First-principles data

bare rutile TiO2(110), surface Ti atom (bonded to 6 O; 1.1 Å below the surface's top heavy atom; one of 6 alike) | HSE06 ΔSCF on r2SCAN+rVV10 geometries (remark: less sure for a transition metal in a compound) | Ti 2p3/2 chemical shift referenced to the substrate's own Ti 2p3/2 line -0.63 eV
TiN(111), with a full layer of O in the places of the next N, and H on one O in three, surface Ti atom (bonded to 3 O, and to 2 F of the adsorbate; 1.0 Å above the adsorbate-free surface's top heavy atom) beside reacted SF6 (split into F4S (with no bond to the surface) and 2 × F (on Ti)), coverage 1.08 per nm² | RPBE ΔSCF on r2SCAN+rVV10 geometries (remark: its lab check passed, but had no case like this; an idealized termination; other products may be lower) | Ti 2p3/2 chemical shift referenced to the substrate's own Ti 2p3/2 line 1.60 eV
pristine (001) facet of C54-type TiSi2, surface Ti atom (bonded to 2 H and 8 Si, and to B of the adsorbate; level with the adsorbate-free surface's top heavy atom) beside intact adsorbed B2H6, surface coverage 0.64 nm⁻² | PBEsol ΔSCF on r2SCAN+rVV10 geometries (remark: its lab check passed, but had no case like this; the thin slab distorts; the surface is metastable, as it has a lower form; at best metastable, as a reacted form is lower) | Ti 2p3/2 chemical shift referenced to the substrate's own Ti 2p3/2 line 0.45 eV
bare RuAl(110), Ti atom (bonded to 4 N, and to Al of the surface) of intact adsorbed Ti(NMe2)4, coverage 1.00 per nm² | RPBE ΔSCF on r2SCAN+rVV10 geometries (remark: not checked against measurements; less sure for a transition metal in a compound) | core-level Ti 2p3/2 binding-energy shift (relative to Ti bonded to 4 N in gaseous Ti(NMe2)4, after adding the adsorbate-free surface's work function) -0.76 eV
gaseous tetrakis(ethylmethylamido)titanium (Ti(NEtMe)4), Ti atom (bonded to 4 N), isolated-molecule calculation | r2SCAN ΔSCF on r2SCAN+rVV10 geometries (remark: less sure for a transition metal in a compound) | shift in Ti 2p3/2 core ionisation energy relative to titanium attached to 4 Cl in TiCl4 gas -4.49 eV | Ti 2p3/2 initial-state shift vs. Ti bound to 4 Cl in TiCl4(g) -3.90 eV | final-state component ΔE_final of the Ti 2p3/2 shift from Ti bonded to 4 Cl in TiCl4 gas -0.59 eV
pristine (001) facet of m-HfO2, Ti atom (in Cl3Ti; bonded to 3 Cl, and to 2 O of the surface) of reacted TiCl4 (split into Cl3Ti (on Hf and O) and Cl (on Hf)), surface coverage 0.95 nm⁻² | HSE06 ΔSCF on r2SCAN+rVV10 geometries (remark: not checked against measurements; the surface is metastable, as it has a lower form; other products may be lower; less sure, as electrons probably drifted into a level that the hole pulls down; less sure for a transition metal in a compound) | shift in Ti 2p3/2 core ionisation energy relative to titanium attached to 4 Cl in TiCl4 gas -1.49 eV
hydroxylated α-Al2O3(0001), with 15.3 bridging OH per nm², Ti atom (bonded to 4 Br, and to 3 O of the surface) of intact adsorbed TiBr4, coverage 0.73 per nm² | r2SCAN ΔSCF on r2SCAN+rVV10 geometries (remark: not checked against measurements; less sure, as electrons probably drifted into a level that the hole pulls down; less sure for a transition metal in a compound) | shift in Ti 2p3/2 core ionisation energy relative to titanium attached to 4 Br in TiBr4 gas -2.28 eV | final-state component ΔE_final of the Ti 2p3/2 shift from Ti bonded to 4 Br in TiBr4 gas -1.37 eV
pristine Ru(0001), Ti atom (in Cl3Ti; bonded to 3 Cl, and to Ru of the surface) of the adsorbed product of the step TiCl4 → TiCl3* + Cl*, surface coverage 0.99 nm⁻² | PBEsol ΔSCF on r2SCAN+rVV10 geometries (remark: not checked against measurements; the product may have lower forms; less sure for a transition metal in a compound) | XPS chemical shift of Ti 2p3/2 vs. Ti bonded to 4 Cl in TiCl4(g) (adsorbate-free surface work function added) -4.85 eV